Calculated properties

When Os substituting for Hf (Os_Hf) in baddeleyite-type hafnium oxide (charge 0, spin 1, about C1 symmetry, nucleus: Hf with 7 O at 2.04 to 2.22 Å, 3.17 Å from the atom with the most spin) is calculated with PBEsol on HSE06 geometries, the atomic spin population (Voronoi partitioning) is 0.004 electrons. We ran HSE on Sc substituting for Si adjacent to Mg substituting for Si (Sc_Si–Mg_Si) in 4H-silicon carbide (4H polytype, charge 0, spin 3/2, on the hexagonal site of Si and the quasi-cubic site of Si, about Cs symmetry, nucleus: Si with 4 C at 1.85 to 1.89 Å, 3.49 Å from the atom with the most spin, mean of 2 alike) (remark: the ground state is unsure) and found that its atomic spin population (Voronoi partitioning) is 0.002 electrons, its net s-electron spin within the atom's projector augmented-wave sphere is -0.003 electrons, its net p-electron spin within the atom's projector augmented-wave sphere is -0.003 electrons and its d-projected spin magnetization within the atom's PAW sphere is 0.008 electrons.